DFT results

crystal, symmetry, system, theory, remark, result
(101)-oriented alpha-cristobalite SiO2 with 4.9 Q3 Si-OH surface sites per nm², -, "band of the bend of OH bonded to Si (mixed with the Si-O stretch of OH bonded to Si; the lower in wavenumber of 2 such; 3 modes per cell) at the reacting site before the step O-H* + SiH3(NiPr2) → O-SiH3* + HNiPr2, 1.6 nm² surface cell", DFT (PBEsol), such values missed their lab check in r2SCAN+rVV10, intensity-weighted centroid of the harmonic frequencies 911 1/cm
heavily arsenic-doped Si3Ge (P-4m2) with 4.17% silicon-site substitution (1.5×10²¹ cm⁻³), -, "ordered alloy, periodic array of neutral dopants, site beside 2 Si and 2 Ge, at the undoped r2SCAN lattice, site symmetry mm2, no spin-orbit coupling", TASK on r2SCAN geometries, "not checked against measurements; another form is close in energy, and other methods may prefer it", "relative band velocity at E_F (doped/undoped, with the dopant-array band-folding correction) 0.96; spectral weight of the band crossing E_F after unfolding 90 %; As-derived fraction of the band at the Fermi level E_F 7.5 %; percentage contribution of the replaced atom to the undoped band at the Fermi level 3.0 %"
"SnO2:H (P42/mnm, 1.04% of O sites, [H] = 5.7×10²⁰ cm⁻³)", -, "without spin-orbit coupling, periodic arrangement of neutral dopant atoms, undoped bulk r2SCAN cell dimensions", LAK on r2SCAN geometries, not checked against measurements, electron Fermi energy referenced to the conduction band edge 0.763 eV
Lu4NiGa12, "Im-3m, #229", r²SCAN geometry, LAK, -, ρ₀λ product (constant mean free path approximation) 31.7 ×10⁻¹⁶ Ω m²
cobalt aluminide, "Pm-3m, #221", "point defect F_i, p(HF) = p(H2) = 1 bar, assuming no compound formation", DFT (r2SCAN), "not checked against measurements; run without spin, though r2SCAN would give the crystal moments", log10 of the fluorine solubility (atoms per host atom) at 100 °C -61.0; log10 of the fluorine solubility (atoms per host atom) at 400 °C -35.6; log10 of the fluorine solubility (atoms per host atom) at 800 °C -23.8
Al-terminated θ-CuAl2(110) with one surface Al vacancy per cell, -, "cut with its top layer 1.35 Å above the next (Al) layer, termination variant 1, 163 Å² surface cell", LAK + Boltzmann transport, the same calculation in r2SCAN missed its lab check on pure metals, "drift-momentum loss fraction 1 − p on electron scattering (specular = 0) 0.619; ⟨Δρ·d⟩ per surface, average over current directions, thick film 8.32 μΩ cm nm; surface-scattering contribution to the resistivity–thickness product per surface, thick-film limit, current along [001] 6.90 μΩ cm nm; surface-scattering contribution to the resistivity–thickness product per surface, thick-film limit, current along [1-10] 9.75 μΩ cm nm; cross section for diffuse scattering per defect 37.2 Å²; Δ(ρt) relative to the clean surface, per defect per nm² 5.00 μΩ cm nm"
"amorphous mixed oxide of indium, gallium and zinc in the atomic proportions 10:1:1", -, "O atom (bonded to 3 In at 2.03 to 2.19 Å), sample 3, generated by quenching, no defect introduced", r2SCAN with semicore states, such values missed their lab check; a learned potential made the glass, nuclear quadrupole coupling constant C_Q of ¹⁷O 3.44 MHz
RuAl, Pm-3m, "free-standing 0.63 nm thick (110) film, 3 atomic layers, with 7.9 H atoms/nm² adsorbed in an ordered layer on the top face, 300 K, current along [001]", DFT (r2SCAN), "not checked against measurements; magnetic here, unlike the bulk, perhaps spuriously; functionals differ widely on its moments", ballistic conductance per width G/W at -0.2 eV relative to the Fermi level 9.01 G₀/nm; ballistic conductance per width G/W at -0.1 eV relative to the Fermi level 7.70 G₀/nm; ballistic conductance per width G/W at +0.1 eV relative to the Fermi level 7.57 G₀/nm; ballistic conductance per width G/W at +0.2 eV relative to the Fermi level 8.28 G₀/nm
surface reaction CH3N(CH)CH3* → CH3N(CH)CH2* + H* on the Ni-terminated δ-Ni2Si(100) surface (axes b < a < c), -, -, rev-vdW-DF2, this method missed its lab check, reaction barrier measured from the adsorbed reactant 0.66 eV
bond scission in adsorbed CHCCHC to give 2 CHC* on Ru(10-11), -, -, RPBE//rev-vdW-DF2, not checked against measurements, Δ_rE for separately adsorbed species -0.22 eV
pair of neutral Zr and Sn atoms in vacuum, -, "spin-polarized (unrestricted), lowest state found", scalar-relativistic r2SCAN, -, twice the total spin projection (2S_z) at 1.4 Å 2; twice the total spin projection (2S_z) at 1.5 Å 2; twice the total spin projection (2S_z) at 1.6 Å 2; twice the total spin projection (2S_z) at 1.8 Å 2; twice the total spin projection (2S_z) at 2 Å 2; twice the total spin projection (2S_z) at 2.2 Å 2
hafnium silicate, "I41/amd, #141", "N_O–V_O, charge 0, spin 1/2, about Cs symmetry, nucleus: Si with 4 O at 1.63 to 1.65 Å, 5.5 Å from the atom with the most spin", DD-PBE0 on HSE06 geometries, this charge is never the stable one, Voronoi atomic spin population ρ 0.003 electrons
entrance-channel complex of the gas-phase GaF3 + SiH2Cl2 → GaClF2 + SiH2ClF exchange reaction, -, multiplicity = 1, ωB97X-D3(BJ), -, interatomic distance R(Ga-F) for the bond cleaved during the reaction 1.77 Å; gallium-fluorine bond order from Mayer analysis for the bond that the reaction breaks 0.87; interatomic distance R(Si-Cl) for the bond cleaved during the reaction 2.13 Å; silicon-chlorine bond order from Mayer analysis for the bond that the reaction breaks 0.92; d(Ga–Cl) for the bond formed by the reaction 2.42 Å; bond order (Mayer) of the Ga–Cl bond formed on going from reactants to products 0.41
H_i in a-In-Ga-O (In:Ga = 1:1), -, site mean, HSE06 + transition-state theory with r2SCAN prefactors, a learned potential made the glass; not checked against measurements; only 9 of 32 sites gave a value; in r2SCAN it would probably ionise first at some sites; a larger cell would probably lower r2SCAN's barrier at some sites, "log10 hopping rate [s⁻¹], metal-bound H to OH, lowest-E_a hop, charge state -1, 100 °C -1.0; log10 hopping rate [s⁻¹], metal-bound H to OH, lowest-E_a hop, charge state -1, 250 °C 3.1; log10 hopping rate [s⁻¹], metal-bound H to OH, lowest-E_a hop, charge state -1, 400 °C 5.4"
"Cl-adsorbed Pt(110) (θ = 13.8 Cl/nm², initially adsorbate-free surface)", -, "removal of one surface atom as PtCl2(g), 0.87 nm² supercell", RPBE//r2SCAN+rVV10, "not checked against measurements; a rebuilt layer, which a real surface needn't reach; an upper bound", "minimum removal energy over the sites sampled, any ligands coming from the surface 0.96 eV"
dissociation of adsorbed SiH2Cl into adsorbed SiHCl and H on Mo(321), -, -, rev-vdW-DF2, not checked against measurements, Δ_rE for separately adsorbed species -0.40 eV
the gas-phase dissociative electron attachment e⁻ + SiMe(NC4H8) → Si(NC4H8)⁻ + CH3, -, ligand: pyrrolidino, r2SCAN-D4//ωB97X-D3(BJ), not checked against measurements; a ground state's spin is unsure, thermochemical threshold at 0 K 2.50 eV
gas-phase reaction SeH(OiPr) → Se + iPrOH, -, -, PBE0-D3(BJ), -, magnitude of the imaginary vibrational frequency at the first-order saddle point 1516 1/cm; breaking Se-H bond length in the transition state 1.589 Å; breaking Se-O bond length in the transition state 1.977 Å; transition-state O-H bond length (bond being formed) 1.307 Å
the gas-phase reaction TeH(CF3) → Te + CHF3, -, -, ωB97M(2)//PBE0-D3(BJ), not checked against measurements; the products need a change of spin, one-step enthalpic barrier at 298 K 205.2 kJ/mol
amorphous indium zinc oxide with an atomic In:Zn ratio of 5:1, -, "In atom (neighbours O at 2.05, 2.09, 2.11, 2.18 and 2.23 Å; nearest metal In at 3.26 Å; 2.74 Å from the defect) at an O vacancy (charge +1; the missing O was bonded to 3 In and 1 Zn; nearest metals In at 1.7 Å, Zn at 2.4 Å, In at 2.7 Å, In at 2.9 Å and In at 2.9 Å)", DFT (r2SCAN), a learned potential made the glass; it may ionize in a larger cell; this form is never the stable one in HSE06, s-projected atomic spin population (PAW sphere) 0.009 electrons; p-projected spin density integrated over the atomic PAW sphere 0.005 electrons; d contribution to the atomic spin moment inside the PAW sphere 0.003 electrons
the reaction Mo(NH)I2* → Mo(HI)NI* on Mo/N-terminated β-Mo2N(001), -, -, harmonic transition-state theory on optB88-vdW//rev-vdW-DF2, "the same calculation in rev-vdW-DF2 missed its lab check on barriers; the program warned about an electronic state; only an estimate, as no saddle converged; a reactant or product has no intact minimum", base-10 logarithm of the forward reaction rate constant in s⁻¹ at 200 °C -12.1; base-10 logarithm of the forward reaction rate constant in s⁻¹ at 300 °C -7.6; base-10 logarithm of the forward reaction rate constant in s⁻¹ at 400 °C -4.5
gaseous [In(NEtMe)3]2, -, -, PBE0-D3(BJ), -, total dipole moment 2.00 D; HOMO eigenvalue -5.29 eV; calculated HOMO-LUMO energy gap 5.01 eV; zero-point correction 1739.7 kJ/mol; standard molar entropy at 298 K 950 J/(mol K); wavenumber of the strongest IR-active mode in the harmonic approximation 2971 1/cm
gas-phase dissociative electron attachment e⁻ + CdMe → Cd + CH3⁻, -, -, r2SCAN-D4//ωB97X-D3(BJ), not checked against measurements, thermochemical threshold at 0 K 0.56 eV
a-InGaZnO4 model prepared by cooling at 3 K/ps, -, "In atom (bonded to 5 O; to 6 O without the defect; 2.72 Å from the defect) at interstitial H (charge -1; as a hydroxyl; nearest metals Zn at 2.3 Å, Zn at 2.6 Å, Zn at 2.6 Å, In at 2.7 Å and Zn at 2.9 Å)", DFT (r2SCAN), "not checked against measurements; a learned potential made the glass; metals trap two of the electrons, and in HSE06 such forms are almost never as stable as charge +1; includes a lasting rearrangement of the glass; without the cell's charged background, about 0.2 eV higher per unit of positive charge; with the core hole its sign may differ", "In 1s binding energy shift in the initial-state approximation, relative to the In mean in the pristine film -0.06 eV; initial-state contribution to the In 1s binding energy shift, referenced to the same atom with no defect present 0.19 eV"